Computed values

With r2SCAN+D3, we obtain for sodium amide (space group No. 63) a density of 1.86 g/cm³. In experiments on NaNH2 (orthorhombic, Fddd), the density is 1.39 g/cm³.

Calculations on CsCl-type lithium auride with r2SCAN yield a density of 11.44 g/cm³, an energy above competing phases of -32 meV/atom, a cohesive energy of 3.03 eV/atom and a states at Fermi level of 0.22 per eV per atom.

Calculations on Hg2CdO6S (space group No. 2) with r2SCAN+rVV10 yield a density of 7.40 g/cm³, an energy above competing phases of -22 meV/atom and a cohesive energy of 3.45 eV/atom.

With r2SCAN, we obtain for palladium dioxide (space group No. 58) a density of 7.33 g/cm³, an energy above competing phases of -19 meV/atom and a cohesive energy of 3.71 eV/atom. In experiments on PdO2 (rutile, P42/mnm), the density is 7.44 g/cm³ (powder, pycnometric).

With r2SCAN+rVV10, we obtain for bismuth sulfoiodide (space group No. 62) a density of 5.96 g/cm³, an energy above competing phases of 25 meV/atom and a cohesive energy of 2.84 eV/atom. Experiment gives BiSI (Pnma) a density of 6.87 g/cm³ (298 K, X-ray).

With r2SCAN, we obtain for ScAcO3 (scandium actinium oxide) (space group No. 167) a density of 7.67 g/cm³, an energy above competing phases of 7 meV/atom and a cohesive energy of 7.03 eV/atom.

Calculations on AuCs2SbCl6 (space group No. 225) with r2SCAN+rVV10 yield a density of 4.44 g/cm³, an energy above competing phases of 87 meV/atom and a cohesive energy of 3.05 eV/atom.

With PBEsol, we obtain for the Lu-Mg-Pd-In compound LuMgPdIn4 (space group No. 123) a density of 8.28 g/cm³ and a states at Fermi level of 0.33 per eV per atom.

With r2SCAN, we obtain for BaTaN2 (space group P4/nmm) a density of 8.35 g/cm³, an energy above competing phases of 151 meV/atom, a cohesive energy of 6.07 eV/atom and a states at Fermi level of 0.57 per eV per atom.

With PBE, we obtain for Cs4PbSe3 (cesium lead selenide) (space group No. 38) a density of 4.32 g/cm³, an energy above competing phases of 45 meV/atom and a cohesive energy of 2.62 eV/atom.

With r2SCAN, we obtain for BaMg2Si2 (space group I4/mmm) a density of 3.37 g/cm³, an energy above competing phases of -9 meV/atom, a cohesive energy of 3.36 eV/atom and a states at Fermi level of 0.15 per eV per atom.

Calculations on Pd3Sb (space group I4/mmm) with r2SCAN yield a density of 11.17 g/cm³ and a states at Fermi level of 0.26 per eV per atom.

With PBEsol, we obtain for the Ti-Mo-Be compound TiMoBe4 (space group No. 216) a density of 4.77 g/cm³ and a states at Fermi level of 0.55 per eV per atom.

With r2SCAN+rVV10, we obtain for barium hydroxide iodide (space group No. 62) a density of 4.75 g/cm³, an energy above competing phases of -66 meV/atom and a cohesive energy of 4.31 eV/atom.

With r2SCAN+rVV10, we obtain for PtI3 (space group C2/c) a density of 7.21 g/cm³, an energy above competing phases of -4 meV/atom and a cohesive energy of 2.80 eV/atom. Experiment gives PtI3 (C2/c) a density of 7.414 g/cm³.

With r2SCAN, we obtain for CaPbS2 (space group R-3m) a density of 5.16 g/cm³ and an energy above competing phases of 22 meV/atom.

Calculations on CsTaTe3 (cesium tantalum telluride) (space group No. 194) with optB86b-vdW yield a density of 6.59 g/cm³, an energy above competing phases of -2 meV/atom and a states at Fermi level of 0.43 per eV per atom.

Calculations on BaNi2Sb2 (barium nickel antimonide) (space group No. 139) with PBEsol yield a density of 7.54 g/cm³ and a states at Fermi level of 0.55 per eV per atom.

With PBEsol, we obtain for SrRhHgH (space group P-6m2) a density of 9.07 g/cm³ and a states at Fermi level of 0.32 per eV per atom.

Calculations on BaI4 (barium iodide) (space group No. 63) with r2SCAN+rVV10 yield a density of 5.03 g/cm³ and a cohesive energy of 2.83 eV/atom.

Calculations on calcium azide (space group No. 15) with r2SCAN yield a density of 2.05 g/cm³, an energy above competing phases of 137 meV/atom and a cohesive energy of 4.55 eV/atom. When Ca(N3)2 (Fddd) is measured, the density is 2.2 g/cm³.

Calculations on CsKCl2F2 (space group P4/mmm) with r2SCAN yield a density of 3.01 g/cm³, an energy above competing phases of 33 meV/atom and a cohesive energy of 2.96 eV/atom.

With r2SCAN, we obtain for NaOH·H2O (space group No. 9) a density of 1.79 g/cm³ and a cohesive energy of 3.55 eV/atom. Experiment gives NaOH(H2O)1 (orthorhombic, Pbca) a density of 1.72 g/cm³.

With PBE, we obtain for ZrFeSi (zirconium iron silicide) (space group No. 62) a density of 6.51 g/cm³, an energy above competing phases of -35 meV/atom, a cohesive energy of 5.99 eV/atom and a states at Fermi level of 0.44 per eV per atom.